[r²SCAN] KBa7In4Nb4O24 in P-43m, neutral O vacancy, O-rich: defect formation energy = -0.03 eV
[r²SCAN] Pt3In2 in #62, neutral Pt vacancy, under platinum-rich conditions: defect formation energy = 0.34 eV
[r2SCAN+rVV10] La3AsSe3 in #161, neutral Se vacancy, under selenium-rich conditions: defect formation energy = 4.38 eV
[r2SCAN+rVV10] Mn3VS4 in #166, neutral vanadium vacancy, under vanadium-rich conditions: defect formation energy = 1.53 eV
[r²SCAN] SrFeGe2 in #11, neutral Fe vacancy, under iron-rich conditions: defect formation energy = 0.19 eV
[r²SCAN] HfTi3N4 in #221, neutral N vacancy, under nitrogen-rich conditions: defect formation energy = 2.80 eV
[r²SCAN] Ca4Al2Sb2Se3 in P63/mmc, neutral Se vacancy, Se-rich: defect formation energy = 5.16 eV
[r²SCAN] K12BaY13BiS25 in P1, neutral S vacancy, S-rich: defect formation energy = 5.17 eV
[r²SCAN] AcGaO3 in #167, neutral O vacancy, under oxygen-rich conditions: defect formation energy = 5.67 eV
[r²SCAN] ZrPt5Si in #123, neutral Pt vacancy, under platinum-rich conditions: defect formation energy = 1.72 eV
[r²SCAN] ZnGe2P2 in #141, neutral Zn vacancy, under zinc-rich conditions: defect formation energy = 2.07 eV
[r²SCAN] La19Ir4In17 in #83, neutral In vacancy, under indium-rich conditions: defect formation energy = 1.48 eV